DFT results

r2SCAN+rVV10 predicts that SrMg3Br8 (R-3m) has a conduction-band effective mass of 0.33 m_e.

r2SCAN+U+rVV10 gives Cs6Fe2O5 (Cm) a modulus of rigidity of 9.9 GPa, an E of 27.0 GPa, a Poisson's ratio (μ) of 0.36, a theoretical density of 5.03 g/cm^3, a hydrostatic bulk modulus of 32.0 GPa and a universal anisotropy factor A$_{U}$ of 3.4.